Calculated properties

When an O atom (bonded to 1 In, 1 Ga and 2 Zn; 3.73 Å from the defect) at interstitial H (charge -1; as a hydroxyl; nearest metals Zn at 2.2 Å, Zn at 2.3 Å, Ga at 2.4 Å, In at 2.7 Å and In at 3.0 Å) in amorphous InGaZnO4 is calculated with LAK on r2SCAN geometries (remark: such values missed their lab check; a learned potential made the glass; it may ionize in a larger cell; metals trap two of the electrons, and in HSE06 such forms are almost never as stable as charge +1; includes a lasting rearrangement of the glass), the oxygen-17 quadrupolar coupling C_Q is 2.54 MHz.
When Si2H6* → SiH3SiH2* + H* on Ru(0001) precovered with 11.8 O/nm² (1.02 nm² cell) is calculated with harmonic transition-state theory on r2SCAN+rVV10//rev-vdW-DF2 (remark: the same calculation in rev-vdW-DF2 missed its lab check on clean surfaces' barriers; any barrier to entering the layer is left out), the base-10 logarithm of the reaction probability per incident gas molecule at 300 °C, if not blocked by the layer is 0.0.
We ran RPBE at r2SCAN's lattice on a N-on-O substitution paired with a Zr-on-Si substitution in α-quartz SiO2 (charge +1, C1 symmetry, atom: the defect's N, with 1 O, 1 Si and 1 Zr as neighbours) (remark: the structure may be metastable in r2SCAN) and found that its largest wavenumber from the one-atom partial Hessian (rest of the lattice frozen) is 835 cm^-1.
When the recoil ejection of SiF from the surface of Si(111):Cl (1 Cl per top Si) after Cl → F exchange at 7.8 sites/nm² (kick along the outward normal to the group SiF as a whole, which has 3 Si-Si bonds to the surface and whose Si lies 1.61 Å below the highest atom, 1.15 nm² cell at 0 K, one trajectory after a recoil of 7.584 eV) is calculated with r2SCAN molecular dynamics, the net spin moment inside the atomic spheres of the SiF at 118.43 fs is 0.22 μ_B.
When a vanadium-on-Hf substitution in baddeleyite-type HfO2 (net spin 1 μB at charge 0 and 2 μB at charge -1) is calculated with HSE06 (remark: such barriers missed their lab check, and real ones can be far lower), the Marcus barrier height for electron trapping at the defect with charge 0 is 1.00 eV.
We ran LAK on hexagonal Li2CuAs (space group #194) (r2SCAN structure) and found that its ρ₀λ product along a (constant mean free path approximation) is 55.2 ×10⁻¹⁶ Ω m², its resistivity–mean free path product for transport along c, constant-λ approximation is 189 ×10⁻¹⁶ Ω m² and its ρ·λ (constant-MFP model, with ρ taken as 3/Tr σ) is 72.2 ×10⁻¹⁶ Ω m².
When an isolated system of one neutral indium atom and one neutral mercury atom (lowest electronic state found, head-on collision, by centre-of-mass energy) is calculated with scalar-relativistic MP2 (remark: not checked against measurements), the distance of closest approach at 1 eV is 2.273 angstrom, the distance of closest approach at 3 eV is 2.078 angstrom, the distance of closest approach at 10 eV is 1.818 angstrom, the distance of closest approach at 30 eV is 1.566 angstrom, the distance of closest approach at 100 eV is 1.283 angstrom and the distance of closest approach at 300 eV is 1.023 angstrom.
We ran r2SCAN on a N-on-O substitution paired with a vacancy on the O sublattice in ZnO (charge -1, Cs symmetry) and found that its mean N–Zn distance (defect N to 4 Zn neighbours) is 1.918 angstrom and its total spin magnetic moment is 0 μ_B.